DFT results

formula & symmetry & system & method & remark & calculated band-gap energy [eV] & experiment \\
\hline
NbWB$_{4}$ & R3m, no. 160 & 1/1 SL & HSE06 & - & 0.0 & - \\
FeCoRuGe & F$\bar{4}$3m, no. 216 & 1/1 SL & HSE06 & - & 0.0 & - \\
Cu$_{2}$InAlS$_{2}$Te$_{2}$ & P1, no. 1 & - & SCAN & - & 0.9 & - \\
Ti2CrWMn2 & P4mm & 1 + 1 superlattice & HSE06 & - & 0.0 & - \\
GeP & - & sheet, two layers, parallel, P over P & HISS & - & 1.9 & - \\
MoWFe$_{2}$Pt$_{4}$ & P4/mmm, no. 123 & 1/1 SL & PBEsol+DMFT & - & 0.0 & - \\
CrTi$_{2}$HfN$_{4}$ & Cm, no. 8 & - & r²SCAN & - & 0.0 & - \\
Ag$_{2}$BrI & - & 2D sheet, bilayer, one layer rotated by 180°, I directly above Br & r2SCAN+D3(BJ) & - & 1.6 & - \\
BaAg$_{2}$ZnSi & Imm2, no. 44 & - & r2SCAN+SOC & - & 0.0 & - \\
SrO & P6$_{3}$/mmc, no. 194 & - & LDA & - & 2.9 & SrO (NaCl type, Fm-3m): band gap = 6.0 eV (approximate) \\
In3GaTe2S2 & Pm & - & HSE06 & - & 1.4 & - \\
ZrTaV4 & F-43m & 1 + 1 superlattice & HSE06 & - & 0.0 & - \\
CaZnOS & P6$_{3}$mc, no. 186 & - & HSE06 & - & 4.0 & band gap = 3.7 eV (hexagonal) \\
NbRu$_{3}$ & P6$_{3}$/mmc, no. 194 & - & WC & - & 0.0 & NbRu3 (phase not stated): band gap = 0 eV (a metal, no gap) \\
TaTiNbMo$_{3}$ & P2/c, no. 13 & 2/2 SL & r²SCAN & - & 0.0 & - \\
BaLu$_{2}$O$_{2}$ & I4/mmm, no. 139 & - & BLYP & - & 0.0 & - \\
CoNi & P4/nmm & - & r²SCAN & - & 0.0 & - \\
Ba2 S1 Se1 Sr2 Te2 & Pmm2 & 1/1 superlattice & MS1 & - & 2.1 & - \\
TaMo$_{2}$ & Fd$\bar{3}$m, no. 227 & - & LDA & - & 0.0 & - \\
Ir2In3 & P-3m1 & - & HSE06 & - & 0.0 & - \\
BaSrC$_{4}$ & C2/m, no. 12 & 2/2 SL & HSE06 & - & 3.5 & - \\
Co$_{2}$CuAl$_{2}$ & I4mm, no. 107 & - & HSE06 & - & 0.0 & - \\
antiperovskite Ba$_{3}$SnO & - & - & HSE06 & - & 0.0 & - \\
MnFeNi$_{4}$Ga$_{2}$ & P4/mmm, no. 123 & - & PBEsol+DMFT & - & 0.0 & - \\
MoWV$_{8}$ & P4/m, no. 83 & 1/1 SL & MS2 & - & 0.0 & - \\
SrHgBi & P6$_{3}$mc, no. 186 & - & HSE06 & doubtful & 0.0 & - \\
CuAl2Ru2 & P4/m & 1 + 1 superlattice & PBEsol+DMFT & - & 0.0 & - \\
CaIrPtSi$_{2}$ & P4/nmm, no. 129 & - & r2SCAN+SOC & - & 0.0 & - \\
CrFeIrPt & Pmm2, no. 25 & 2/2 SL & PBEsol+DMFT & not the ground state & 0.0 & - \\
Lu$_{4}$Sb$_{2}$BiAs & R$\bar{3}$m, no. 166 & 1/1 SL & HSE06 & - & 0.0 & - \\
Ca$_{2}$Pt$_{2}$Zn & Immm, no. 71 & - & HSE06 & - & 0.0 & - \\
Pd$_{3}$Al & Pm$\bar{3}$m, no. 221 & - & LDA & - & 0.0 & - \\